Simulation summary

MnFe5Co2 in Cmm2, (010) slab, 5.9 Å slab by r2SCAN (remark: doubtful: the cell isn't fully relaxed) → surface formation energy 2.35 J/m²
HfNb2VN4 in P3m1, (11-20) slab, 7.4 Å slab by PET-OMat-S (machine-learned potential) → surface formation energy 2.03 J/m²
K2MnCl4Br2 in I4/mmm, (101) slab, 22.6 Å slab by r2SCAN → surface formation energy 0.09 J/m²
CdHg2Zn2Te5 in C2, (100) slab, 10.0 Å slab by PBEsol → surface formation energy 0.46 J/m²
Ti2Nb3N5 in C2/m, (010) slab, 4.3 Å slab by HSE06 (remark: doubtful: it includes the strain energy of another functional's geometry) → surface formation energy 1.31 J/m²
Sc4Ga2O in I4/mmm, (100) slab, 10.4 Å slab by SevenNet-l3i5 (machine-learned potential) → surface formation energy 1.01 J/m²
HfPd4Zn5 in P4/mmm, (110) slab, 8.7 Å slab by r2SCAN+SOC (remark: doubtful: it includes the strain energy of another functional's geometry) → surface formation energy 1.42 J/m²
MgIn2Ga2 in P4/mbm, (100) slab, 7.2 Å slab by PET-MAD-S 1.6 (machine-learned potential) → surface formation energy 0.55 J/m²